{"compound": "rupture of the Si–N linkage of Si(NH₂)F₂–NH₂ (a molecular model of silicon nitride) by HF and H₃O⁺ acting together in water", "system": "3 further explicit waters, etchant at 1 mol/L, its parts already together, associative path", "method": "ωB97M-V/SMD//B3LYP-D4", "remark": "this method missed its lab check", "electronic energy ΔE of the prereaction complex referenced to the free reactants [kJ mol⁻¹]": -47.3, "electronic energy of TS1 (Si–F bond formation and H transfer) relative to the separated reactants [kJ mol⁻¹]": -44.7, "electronic energy ΔE of the first intermediate (an adduct) with the separated reactants as zero [kJ mol⁻¹]": -134.9, "E_el(INT2, adduct) − E_el(separated reactants) [kJ mol⁻¹]": -136.5, "electronic energy of TS2 (H transfer) relative to the separated reactants [kJ mol⁻¹]": -128.7, "third-intermediate (adduct) electronic energy relative to the reactants at infinite separation [kJ mol⁻¹]": -165.8}
{"compound": "rupture of the Si–N linkage upon H₂PO₄⁻ attack on Si(OH)₃–NH₂ (a molecular model of silicon nitride) in aqueous media", "system": "3 further explicit waters, etchant at 1 mol/L, associative path", "method": "ωB97M-V/SMD//B3LYP-D4", "remark": "this method missed its lab check", "electronic energy ΔE of the prereaction complex referenced to the free reactants [kJ mol⁻¹]": -57.7, "ΔE_elec of TS1 (Si-O formation) vs. separated reactants [kJ mol⁻¹]": -48.9, "electronic energy of the intermediate (IM, adduct) relative to the separated-reactant asymptote [kJ mol⁻¹]": -108.5, "electronic energy of the silicon–nitrogen bond cleavage transition state (TS2) referenced to the infinitely separated reactants [kJ mol⁻¹]": -79.4, "electronic energy of the product complex relative to the isolated reactants [kJ mol⁻¹]": -118.5}
{"compound": "the aqueous cleavage of the Si-C bond of Si(OSiH3)2(OH)-CH3 (a cluster model of a low-k organosilicate) by HF", "system": "3 further explicit waters, etchant at 1 mol/L, associative path", "method": "ωB97M-V/SMD//B3LYP-D4", "remark": "this method missed its lab check", "electronic energy ΔE of the prereaction complex referenced to the free reactants [kJ mol⁻¹]": -34.6, "ΔE_el(separated reactants → TS1, Si–F formation + 2 H transfers) [kJ mol⁻¹]": 5.9, "electronic energy of the intermediate (IM, adduct) relative to the separated-reactant asymptote [kJ mol⁻¹]": -6.9, "electronic energy ΔE_el of the second TS (H transfer with rupture of the Si–C bond) referenced to the infinitely separated reactants [kJ mol⁻¹]": 104.5, "electronic energy of the product complex relative to the isolated reactants [kJ mol⁻¹]": -137.0}
{"compound": "rupture of the Si–Br bond of the post-halogen-etch silicon model cluster Si(SiH₃)₃–Br by HF(aq)", "system": "1 further explicit water, etchant at 1 mol/L, associative path", "method": "ωB97M-V/SMD//B3LYP-D4", "remark": "this method missed its lab check", "electronic energy ΔE of the prereaction complex referenced to the free reactants [kJ mol⁻¹]": -14.6, "electronic energy of TS1 (Si–F bond formation and H transfer) relative to the separated reactants [kJ mol⁻¹]": -8.7, "electronic energy of the intermediate (IM, adduct) relative to the separated-reactant asymptote [kJ mol⁻¹]": -21.6, "electronic energy of the product complex relative to the isolated reactants [kJ mol⁻¹]": -32.2}
{"compound": "the aqueous cleavage of the Si-O bond of SiF3-OSiF3 (a cluster model of SiO2) by acid hydrolysis with H3O⁺", "system": "3 further explicit waters, etchant at 1 mol/L, associative path", "method": "ωB97M-V/SMD//B3LYP-D4", "remark": "this method missed its lab check; probably too high, as the hydronium must stay beside the bond", "electronic energy ΔE of the prereaction complex referenced to the free reactants [kJ mol⁻¹]": -28.2, "electronic energy ΔE of the first intermediate (an adduct) with the separated reactants as zero [kJ mol⁻¹]": -39.2, "electronic energy of TS2 (H transfer) relative to the separated reactants [kJ mol⁻¹]": -18.4, "E_el(INT2, adduct) − E_el(separated reactants) [kJ mol⁻¹]": -34.3, "ΔE‡_elec (separated reactants → TS3, Si–O bond rupture with H transfer) [kJ mol⁻¹]": 1.8, "electronic energy of the product complex relative to the isolated reactants [kJ mol⁻¹]": -20.0}
{"compound": "aqueous cleavage of the Si-O bond of Si(OSi(OH)3)2F-OSi(OH)3 (a cluster model of SiO2) by F⁻", "system": "3 further explicit waters, etchant at 1 mol/L, associative path", "method": "ωB97M-V/SMD//B3LYP-D4", "remark": "this method missed its lab check", "electronic energy ΔE of the prereaction complex referenced to the free reactants [kJ mol⁻¹]": -99.5, "ΔE_elec of TS1 (Si-F formation) vs. separated reactants [kJ mol⁻¹]": -76.4, "electronic energy of the intermediate (IM, adduct) relative to the separated-reactant asymptote [kJ mol⁻¹]": -73.5, "electronic energy of the silicon–oxygen bond cleavage transition state (TS2) referenced to the infinitely separated reactants [kJ mol⁻¹]": -32.1, "electronic energy of the product complex relative to the isolated reactants [kJ mol⁻¹]": -75.4}
{"compound": "the aqueous cleavage of the Si-N bond of SiCl(OH)2-NHSiH3 (a cluster model of nitride with leftover Cl) by water", "system": "3 further explicit waters, in pure water, associative path", "method": "ωB97M-V/SMD//B3LYP-D4", "remark": "this method missed its lab check", "electronic energy ΔE of the prereaction complex referenced to the free reactants [kJ mol⁻¹]": -40.7, "ΔE_elec of TS1 (Si-O formation) vs. separated reactants [kJ mol⁻¹]": -17.5, "electronic energy ΔE of the first intermediate (an adduct) with the separated reactants as zero [kJ mol⁻¹]": -37.4, "electronic energy of TS2 (H transfer) relative to the separated reactants [kJ mol⁻¹]": -4.2, "E_el(INT2, adduct) − E_el(separated reactants) [kJ mol⁻¹]": -10.2, "electronic energy of TS3 (H transfer) relative to the separated reactants [kJ mol⁻¹]": -4.6}
{"compound": "the aqueous cleavage of the Si-Si bond of Si(SiH3)(SnH3)(OH)-SiH3 (a cluster model of SiGeSn) by F⁻", "system": "3 further explicit waters, etchant at 1 mol/L, associative path", "method": "ωB97M-V/SMD//B3LYP-D4", "remark": "this method missed its lab check", "electronic energy ΔE of the prereaction complex referenced to the free reactants [kJ mol⁻¹]": -50.4, "ΔE_elec of TS1 (Si-F formation) vs. separated reactants [kJ mol⁻¹]": -32.7, "electronic energy ΔE of the first intermediate (an adduct) with the separated reactants as zero [kJ mol⁻¹]": -49.7, "electronic energy of transition state 2, where the silicon–silicon bond breaks, relative to infinitely separated reactants [kJ mol⁻¹]": 8.9, "electronic energy of IM2 (bond cleaved, new group attached to the centre) with respect to the isolated reactants [kJ mol⁻¹]": -3.7, "electronic energy of TS3 (H transfer) relative to the separated reactants [kJ mol⁻¹]": 2.0}
{"compound": "Si–H bond scission by HF₂⁻(aq) in the SiGe model cluster SiH₂(GeH₃)–H", "system": "3 further explicit waters, etchant at 1 mol/L, associative path", "method": "ωB97M-V/SMD//B3LYP-D4", "remark": "this method missed its lab check", "electronic energy ΔE of the prereaction complex referenced to the free reactants [kJ mol⁻¹]": -18.1, "ΔE_elec of TS1 (Si-F formation) vs. separated reactants [kJ mol⁻¹]": 10.2, "electronic energy of the intermediate (IM, adduct) relative to the separated-reactant asymptote [kJ mol⁻¹]": 4.5, "electronic energy of the second transition state (Si–H bond breaking with hydrogen transfer) with respect to the isolated reactants [kJ mol⁻¹]": 26.3, "electronic energy of the product complex relative to the isolated reactants [kJ mol⁻¹]": -92.8}
{"compound": "the aqueous cleavage of the Si-O bond of Si(OSi(OH)3)2F-OSi(OH)3 (a cluster model of SiO2) by HF with H3O⁺", "system": "3 further explicit waters, etchant at 1 mol/L, its parts already together, associative path", "method": "ωB97M-V/SMD//B3LYP-D4", "remark": "this method missed its lab check", "electronic energy ΔE of the prereaction complex referenced to the free reactants [kJ mol⁻¹]": -60.6, "electronic energy of TS1 (Si–F bond formation and H transfer) relative to the separated reactants [kJ mol⁻¹]": -15.5, "electronic energy of the intermediate (IM, adduct) relative to the separated-reactant asymptote [kJ mol⁻¹]": -37.6, "electronic energy ΔE_el of the second TS (H transfer with rupture of the Si–O bond) referenced to the infinitely separated reactants [kJ mol⁻¹]": -28.4, "electronic energy of the product complex relative to the isolated reactants [kJ mol⁻¹]": -56.7}
{"compound": "splitting of the Si–Si bond of the SiGe model cluster SiH(GeH₃)(SiH₃)-SiH₃ in water with OH⁻ as the etching species", "system": "3 further explicit waters, etchant at 1 mol/L, associative path", "method": "ωB97M-V/SMD//B3LYP-D4", "remark": "this method missed its lab check", "electronic energy ΔE of the prereaction complex referenced to the free reactants [kJ mol⁻¹]": -22.0, "ΔE_elec of TS1 (Si-O formation) vs. separated reactants [kJ mol⁻¹]": -16.9, "electronic energy ΔE of the first intermediate (an adduct) with the separated reactants as zero [kJ mol⁻¹]": -41.4, "electronic energy of transition state 2, where the silicon–silicon bond breaks, relative to infinitely separated reactants [kJ mol⁻¹]": -3.5, "electronic energy of IM2 (bond cleaved, new group attached to the centre) with respect to the isolated reactants [kJ mol⁻¹]": -16.1, "electronic energy of TS3 (H transfer) relative to the separated reactants [kJ mol⁻¹]": -7.2}
{"compound": "the aqueous oxidation of the Ge-Ge bond of Ge(GeH3)3-GeH3 (a cluster model of germanium) by peracetic acid", "system": "3 further explicit waters, etchant at 1 mol/L, one-step oxidation", "method": "ωB97M-V/SMD//B3LYP-D4", "remark": "this method missed its lab check", "electronic energy ΔE of the prereaction complex referenced to the free reactants [kJ mol⁻¹]": -32.6, "electronic energy of the product complex relative to the isolated reactants [kJ mol⁻¹]": -384.7}
{"compound": "aqueous cleavage of the Si-O bond of Si(OH)2-O in the ring Si(OH)2O(Si(OH)2O)3 (a cluster model of SiO2) by water", "system": "3 further explicit waters, in pure water, associative path", "method": "ωB97M-V/SMD//B3LYP-D4", "remark": "this method missed its lab check", "electronic energy ΔE of the prereaction complex referenced to the free reactants [kJ mol⁻¹]": -64.0, "ΔE_elec of TS1 (Si-O formation) vs. separated reactants [kJ mol⁻¹]": -19.4, "electronic energy ΔE of the first intermediate (an adduct) with the separated reactants as zero [kJ mol⁻¹]": -25.4, "electronic energy of TS2 (H transfer) relative to the separated reactants [kJ mol⁻¹]": 6.4, "E_el(INT2, adduct) − E_el(separated reactants) [kJ mol⁻¹]": 1.6, "electronic energy of TS3 (H transfer) relative to the separated reactants [kJ mol⁻¹]": 17.3}
{"compound": "aqueous oxidation of the Si-Si bond of Si(AsH2)(SiH3)(OH)-SiH3 (a cluster model of silicon with arsenic) by peracetic acid", "system": "3 further explicit waters, etchant at 1 mol/L, multistep oxidation", "method": "ωB97M-V/SMD//B3LYP-D4", "remark": "this method missed its lab check", "electronic energy ΔE of the prereaction complex referenced to the free reactants [kJ mol⁻¹]": -41.7, "electronic energy of TS1 (Si–O bond formation and H transfer) relative to the separated reactants [kJ mol⁻¹]": 11.4, "electronic energy of the intermediate (IM, adduct) relative to the separated-reactant asymptote [kJ mol⁻¹]": 2.5, "electronic energy of the second transition state relative to the separated reactants (Si-O forms, Si-Si breaks and O-O breaks) [kJ/mol]": 21.8, "electronic energy of the product complex relative to the isolated reactants [kJ mol⁻¹]": -576.8}
{"compound": "aqueous-phase scission of the titanium–oxygen bond in Ti(OH)₃-OTi(OH)₃ (a molecular model for TiO₂) by HBr", "system": "3 further explicit waters, etchant at 1 mol/L, its parts already together, a path on which the metal first binds the new group", "method": "ωB97M-V/SMD//B3LYP-D4", "remark": "this method missed its lab check; includes the metal's uptake of water; the metal may hold too few waters; forms with a further bridge, which can be much lower, were left out", "electronic energy ΔE of the prereaction complex referenced to the free reactants [kJ mol⁻¹]": -98.5, "electronic energy of TS1 (Ti–Br bond formation and H transfer) relative to the separated reactants [kJ mol⁻¹]": -26.4, "electronic energy of the intermediate (bond intact, new non-water ligand on the metal) relative to separated reactants [kJ mol⁻¹]": -70.3, "electronic energy of the titanium–oxygen bond cleavage transition state (TS2) referenced to the infinitely separated reactants [kJ mol⁻¹]": -54.2, "electronic energy of the product complex relative to the isolated reactants [kJ mol⁻¹]": -57.0}
{"compound": "aqueous cleavage of the B-N bond of B(OH)2-NHB(NH2)2 (a cluster model of boron nitride) by water (helped by H3PO4)", "system": "3 further explicit waters, etchant at 1 mol/L, associative path", "method": "ωB97M-V/SMD//B3LYP-D4", "remark": "this method missed its lab check", "electronic energy ΔE of the prereaction complex referenced to the free reactants [kJ mol⁻¹]": -77.9, "ΔE_elec of TS1 (B-O formation) vs. separated reactants [kJ mol⁻¹]": -34.1, "electronic energy ΔE of the first intermediate (an adduct) with the separated reactants as zero [kJ mol⁻¹]": -53.1, "electronic energy of TS2 (H transfer) relative to the separated reactants [kJ mol⁻¹]": -46.0, "E_el(INT2, adduct) − E_el(separated reactants) [kJ mol⁻¹]": -65.4, "ΔE(TS3, B–N cleavage) relative to isolated reactants [kJ mol⁻¹]": -55.5}
{"compound": "HF₂⁻ attack on SiH₂(OH)–OSiH₃ (molecular model of HSQ) in water with cleavage of the Si–O bond", "system": "3 further explicit waters, etchant at 1 mol/L, associative path", "method": "ωB97M-V/SMD//B3LYP-D4", "remark": "this method missed its lab check", "electronic energy ΔE of the prereaction complex referenced to the free reactants [kJ mol⁻¹]": -39.7, "ΔE_elec of TS1 (Si-F formation) vs. separated reactants [kJ mol⁻¹]": -21.1, "electronic energy of the intermediate (IM, adduct) relative to the separated-reactant asymptote [kJ mol⁻¹]": -35.9, "electronic energy of the product complex relative to the isolated reactants [kJ mol⁻¹]": -67.2}
{"compound": "reaction of H₃O⁺(aq) with the low-k SiOCH model cluster Si(OSiH₃)(CH₃)₂-OSiH₃ that hydrolyzes the Si–O bond", "system": "3 further explicit waters, etchant at 1 mol/L, associative path", "method": "ωB97M-V/SMD//B3LYP-D4", "remark": "this method missed its lab check; probably too high, as the hydronium must stay beside the bond", "electronic energy ΔE of the prereaction complex referenced to the free reactants [kJ mol⁻¹]": -34.0, "electronic energy of TS1 (Si–O bond formation and H transfer) relative to the separated reactants [kJ mol⁻¹]": 29.0, "electronic energy of the intermediate (IM, adduct) relative to the separated-reactant asymptote [kJ mol⁻¹]": 19.5, "electronic energy of the silicon–oxygen bond cleavage transition state (TS2) referenced to the infinitely separated reactants [kJ mol⁻¹]": 21.0, "electronic energy of the product complex relative to the isolated reactants [kJ mol⁻¹]": -14.1}
{"compound": "Ta-N bond-breaking reaction in wet etching of an oxidized tantalum nitride surface (modeled as the cluster TaO(OH)₂-NHTaO(OH)₂) by aqueous HCl", "system": "3 further explicit waters, etchant at 1 mol/L, its parts already together", "method": "ωB97M-V/SMD//B3LYP-D4", "remark": "this method missed its lab check; includes the metal's uptake of water; the metal may hold too few waters; forms with a further bridge, which can be much lower, were left out", "electronic energy ΔE of the prereaction complex referenced to the free reactants [kJ mol⁻¹]": -201.4, "electronic energy of the product complex relative to the isolated reactants [kJ mol⁻¹]": -252.9}
{"compound": "the aqueous cleavage of the Ti-N bond of Ti(OOH)(OH)2-NHTi(OH)3 (a cluster model of titanium nitride in peroxide) by HF with H3O⁺", "system": "3 further explicit waters, etchant at 1 mol/L, its parts already together, a path on which the metal first binds the new group", "method": "ωB97M-V/SMD//B3LYP-D4", "remark": "this method missed its lab check; includes the metal's uptake of water; the metal may hold too few waters; forms with a further bridge, which can be much lower, were left out", "electronic energy ΔE of the prereaction complex referenced to the free reactants [kJ mol⁻¹]": -83.4, "electronic energy of TS1 (Ti–F bond formation and H transfer) relative to the separated reactants [kJ mol⁻¹]": -67.7, "electronic energy of the intermediate (bond intact, new non-water ligand on the metal) relative to separated reactants [kJ mol⁻¹]": -132.9, "electronic energy of the product complex relative to the isolated reactants [kJ mol⁻¹]": -167.0}
{"compound": "aqueous-phase Si–N bond breaking by H₃PO₄ in silicon nitride modeled by the Si(NH₂)₃-NHSiF₃ cluster", "system": "3 further explicit waters, etchant at 1 mol/L, associative path", "method": "ωB97M-V/SMD//B3LYP-D4", "remark": "this method missed its lab check", "electronic energy ΔE of the prereaction complex referenced to the free reactants [kJ mol⁻¹]": -72.2, "ΔE_elec of TS1 (Si-O formation) vs. separated reactants [kJ mol⁻¹]": -55.6, "electronic energy ΔE of the first intermediate (an adduct) with the separated reactants as zero [kJ mol⁻¹]": -61.6, "electronic energy of TS2 (3 H transfers) relative to the separated reactants [kJ mol⁻¹]": -55.0, "E_el(INT2, adduct) − E_el(separated reactants) [kJ mol⁻¹]": -127.8, "electronic energy of TS3 (H transfer) relative to the separated reactants [kJ mol⁻¹]": -65.5}
{"compound": "Si–Si bond oxidation by H₂O₂ in the presence of HCl in water (SiH₂(SiH₃)-SiH₃ cluster model of Si)", "system": "3 further explicit waters, etchant at 1 mol/L, its parts already together, one-step oxidation", "method": "ωB97M-V/SMD//B3LYP-D4", "remark": "this method missed its lab check", "electronic energy ΔE of the prereaction complex referenced to the free reactants [kJ mol⁻¹]": -22.2, "electronic energy of the transition state relative to the separated reactants (2 Si-O bonds form, Si-Si breaks, O-O breaks and H transfer) [kJ/mol]": 93.6, "electronic energy of the product complex relative to the isolated reactants [kJ mol⁻¹]": -529.9}
{"compound": "aqueous reaction of water with the SiGe model cluster SiH₂(OH)-Ge(SiH₃)₃ that breaks the Si–Ge bond", "system": "3 further explicit waters, in pure water, associative path", "method": "ωB97M-V/SMD//B3LYP-D4", "remark": "this method missed its lab check", "electronic energy ΔE of the prereaction complex referenced to the free reactants [kJ mol⁻¹]": -36.0, "electronic energy ΔE of the first intermediate (an adduct) with the separated reactants as zero [kJ mol⁻¹]": 0.9, "electronic energy ΔE_el of the second TS (H transfer with rupture of the Si–Ge bond) referenced to the infinitely separated reactants [kJ mol⁻¹]": 17.8, "electronic energy of IM2 (bond cleaved, new group attached to the centre) with respect to the isolated reactants [kJ mol⁻¹]": -17.2, "electronic energy of TS3 (H transfer) relative to the separated reactants [kJ mol⁻¹]": 1.4, "electronic energy of the product complex relative to the isolated reactants [kJ mol⁻¹]": -103.3}
{"compound": "Si–Si bond-breaking reaction of OH⁻ with SiH₃-SiH₃, a cluster model for silicon, in water", "system": "3 further explicit waters, etchant at 1 mol/L, associative path", "method": "ωB97M-V/SMD//B3LYP-D4", "remark": "this method missed its lab check", "electronic energy ΔE of the prereaction complex referenced to the free reactants [kJ mol⁻¹]": -16.6, "ΔE_elec of TS1 (Si-O formation) vs. separated reactants [kJ mol⁻¹]": -13.8, "electronic energy ΔE of the first intermediate (an adduct) with the separated reactants as zero [kJ mol⁻¹]": -28.8, "electronic energy of transition state 2, where the silicon–silicon bond breaks, relative to infinitely separated reactants [kJ mol⁻¹]": -17.0, "electronic energy of IM2 (bond cleaved, new group attached to the centre) with respect to the isolated reactants [kJ mol⁻¹]": -24.9, "electronic energy of TS3 (H transfer) relative to the separated reactants [kJ mol⁻¹]": -23.3}